In (space group Pa-3); GGA-PBEsol; lattice parameter a 5.940 Å; crystallographic density D_x 7.278 g/cm³; mean nearest-neighbour (NN) spacing 3.173 Å [lab value: In (distorted fcc, I4/mmm): density = 7.3 g/cm³]
BaTeF6 (space group C2); GGA-PBEsol; lattice parameter a 7.091 Å; b 6.472 Å; c 6.213 Å; crystallographic density D_x 4.688 g/cm³; angle β between the conventional lattice vectors a and c 109.7 deg
Ga3Se2S (space group P3m1), -1.5% biaxial strain in the (0001) plane; HSE06+D3; lattice parameter a 3.647 Å; c 24.44 Å; crystallographic density D_x 4.708 g/cm³; mean nearest-neighbour (NN) spacing 2.399 Å; minimum distance from Ga to its nearest neighbors 2.346 Å; maximum distance from Ga to its first-shell neighbors 2.456 Å
Cd3Zn2Te4Se (space group Cm); HSE; lattice parameter a 14.73 Å; b 4.449 Å; c 10.97 Å; crystallographic density D_x 5.606 g/cm³; mean nearest-neighbour (NN) spacing 2.669 Å; angle β between the conventional lattice vectors a and c 119.4 deg
SrZn2O3 (space group Immm); GGA-PBEsol; lattice parameter a 3.313 Å; b 4.262 Å; c 10.43 Å; crystallographic density D_x 6.008 g/cm³; mean nearest-neighbour (NN) spacing 2.101 Å
MgPb3SnS5 (space group R3m); r²SCAN; lattice parameter a 4.078 Å; c 50.81 Å; crystallographic density D_x 6.297 g/cm³; mean nearest-neighbour (NN) spacing 2.866 Å
NbFeIrNi (space group Pmmm); GGA-PBEsol; lattice parameter a 3.691 Å; b 3.722 Å; c 3.779 Å; crystallographic density D_x 12.79 g/cm³; mean nearest-neighbour (NN) spacing 2.621 Å; minimum distance from Ni to its nearest neighbors 2.621 Å
Ba2Cu2HfS5 (space group C2/m); r²SCAN; lattice parameter a 13.67 Å; b 3.940 Å; c 9.187 Å; crystallographic density D_x 5.533 g/cm³; mean nearest-neighbour (NN) spacing 2.483 Å; angle β between the conventional lattice vectors a and c 116.1 deg